DFT results

adsorbed HfCl₄ on rutile TiO₂(110) after chlorination to 2.6 terminal plus 2.6 bridging Cl per nm², intact molecule, surface coverage 0.87 nm^-2
functional: ωB97M-V//r2SCAN+rVV10
remark: not checked against measurements; depends on the slab's thickness
adsorption energy, defined as E(adsorbate/surface) − E(surface) − E(free adsorbate): -1.13 eV

freestanding (110)-oriented tetragonal Hf₀.₅Zr₀.₅O₂ (P42/nmc) thin film with a thickness of 6 cation layers, orientation given for a 3.6 Å × 3.6 Å × 5.2 Å cell, alternating hafnium and zirconium planes, biaxial strain ε = -3%, bare surfaces
functional: r2SCAN+rVV10
remark: not checked against measurements; it may have no barrier to the lower form; only metastable
ECN of cation layer 1 from each surface, averaged over the two sides: 4.9
ECN of cation layer 2 from each surface, averaged over the two sides: 6.65
ECN of cation layer 3 from each surface, averaged over the two sides: 7.1

gaseous (2,4-dimethylpentadienyl)(ethylcyclopentadienyl)ruthenium (Ru(EtCp)(dmpd)), C atom (bonded to 3 H and C; C-C 1.52 Å), free molecule
functional: RPBE ΔSCF on r2SCAN+rVV10 geometries
remark: its lab check passed, but lacked some of these elements
C 1s binding energy (referenced to the vacuum level, calibrated to one measured line): 290.18 eV
C 1s binding energy shift relative to C bonded to 4 H in gas-phase CH₄: -0.66 eV

amorphous phase of InGaZnO₄ (270 K/ps quench), Zn atom (bonded to 5 O; 3.54 Å from the defect) at an O vacancy (charge 0; the missing O was bonded to 2 In, 1 Ga and 1 Zn; nearest metals Ga at 1.5 Å, Zn at 2.2 Å, In at 2.3 Å, In at 2.8 Å and Ga at 3.3 Å)
functional: LAK on r2SCAN geometries
remark: such values missed their lab check; a learned potential made the glass; the sign means little, as η is near 1
electric quadrupole interaction constant C_Q(⁶⁷Zn): 14.7 MHz